DFT results

* monoclinic ordered Ba$_{0.5}$Sr$_{0.5}$Ge$_{2}$As$_{2}$ [P2/m]: r²SCAN+rVV10 unit-cell parameter a 6.972 angstrom, unit-cell parameter b 4.035 angstrom, lattice constant c 8.996 angstrom, density 5.533 g/cc, average nearest-neighbor distance ⟨d$_{NN}$⟩ 2.720 angstrom, lattice angle β of the conventional cell 104.9 °